DFT results

| compound | space group | system | functional | remark | result | measured |
|---|---|---|---|---|---|---|
| MoSTe | - | antimony replacing tellurium in a sheet, sublattice concentration 1/12 | PBEsol | - | ΔE$_{sub}$ 1.0 eV | - |
| Pb4SnS2Te3 | C2/m | neutral S-on-Te antisite (site 1 of 2), 30-atom cell, from the pure elements | SCAN | doubtful: it includes the strain energy of another functional's geometry | ΔE$_f$ -0.5 eV | - |
| tantalum hafnium antimonide Ta$_3$Hf$_3$Sb$_2$ | Pmm2 | - | PBE | - | calculated density 13.71 g/cc; mean nearest-neighbour distance 2.786 Å; lattice parameter a 5.424 Å; cell parameter along the b axis 5.435 Å; c lattice constant 5.430 Å; avg. distance from Hf to its 2 NNs 2.717 Å | - |
| tantalum titanium oxide TaTiO$_4$ | Cmmm | (010) facet, 3.4 Å thick layer | PBE | - | mean nearest-neighbour distance 1.970 Å; z$_{max}$ − z$_{min}$ of the slab's atomic positions 2.555 Å; closest atom–atom distance 1.962 Å | - |
| SnSiGe2 | P3m1 | neutral F interstitial, 32-atom cell | PBEsol | - | calculated energy of the lowest unoccupied state relative to the highest occupied state 0.000 eV | - |
| Al | Fm-3m | (110) surface, 7.1 Å film | r2SCAN | - | average DOS within approximately ±0.2 eV of the Fermi level 0.374 states/eV per atom | - |
| titanium vanadium silicide TiVSi$_4$ | F222 | - | PBE | - | volume per atom 14 Å³/atom | - |
| rocksalt YN (110) surface | - | 8.6 Å thick layer | r2SCAN | - | surface formation energy 2.5 J m⁻² | - |
| tin nitride Sn$_3$N$_4$ | P31c | neutral missing nitrogen atom (site 4 of 4), Sn-rich limit, 28-atom supercell | LAK | doubtful: it includes the strain energy of another functional's geometry | ΔE$_f$ 2.0 eV | - |
| MnP-type NiSi | - | - | SevenNet-0 (machine-learned potential) | - | enthalpy of formation -0.5 eV/atom | formation enthalpy = -85.772 kJ/mol |
| In4Sb2AsP | P-42m | neutral P-on-Sb antisite, 32-atom cell | PBE0 | - | calculated largest energy gap near the Fermi level 0.977 eV; calculated energy of the lowest unoccupied state relative to the highest occupied state 0.977 eV | - |
| molybdenum gallium sulfide Mo$_4$GaS$_8$ | F-43m | (001) facet, 9.8 Å thick layer | PBE | - | surface formation energy 0.4 J m⁻² | - |
| magnesium zinc fluoride MgZnF$_4$ | P-42$_1$m | - | PET-MAD-S 1.6 (machine-learned potential) | - | enthalpy of formation -3.2 eV/atom | - |
| Au-Ga-Al compound AuGaAl | P4mm | (110) facet, 10.8 Å thick layer | MACE-MPA-0 (machine-learned potential) | - | surface formation energy 0.6 J m⁻² | - |
| Hg2Zn3SeTe4 | Imm2 | (010) surface, 4.3 Å film | SevenNet-0 (machine-learned potential) | - | surface formation energy 0.1 J m⁻² | - |
| Ge (110) surface | - | hydrogen-terminated film, 8.0 Å thick | PBE | - | IP 4.4 eV | - |
| frankdicksonite (BaF$_2$) | - | neutral missing barium atom, Ba-rich limit, 24-atom supercell | PBEsol | doubtful: it includes the strain energy of another functional's geometry | ΔE$_f$ 13.4 eV | - |
| indium gallium antimonide InGaSb$_2$ | P1 | neutral missing antimony atom (next to 2 Ga and 2 In), relative to the pure elements, supercell of 36 atoms | r2SCAN+rVV10 | doubtful: it includes the strain energy of another functional's geometry | ΔE$_f$ 2.8 eV | - |
| Sr2CaAsBr3 | P4/mmm | - | r2SCAN | - | incompressibility 34 GPa | - |
| Ni$_4$GeSi$_3$ | Pm | neutral missing silicon atom (next to 6 Ni and 2 Si), relative to the pure elements, supercell of 32 atoms | PET-OMat-S (machine-learned potential) | - | ΔE$_f$ 1.7 eV | - |
| Al-Au compound Al$_2$Au | I4/mcm | neutral aluminum on the gold site, Au-rich limit, 24-atom supercell | PET-OMAD-S (machine-learned potential) | - | ΔE$_f$ 1.1 eV | - |
| palladium platinum sulfide PdPtS$_2$ | Pmm2 | (110) facet, 6.0 Å thick layer | PBE | - | calculated energy band gap 0.0 eV | - |
| HfZr2Ni3Al3 | Amm2 | (010) surface, 17.8 Å film | PET-OMat-S (machine-learned potential) | - | surface formation energy 2.0 J m⁻² | - |
| wulfenite (PbMoO$_4$) | - | (001) facet, 9.2 Å thick layer | HSE06@PBE | - | calculated energy band gap 4.1 eV | - |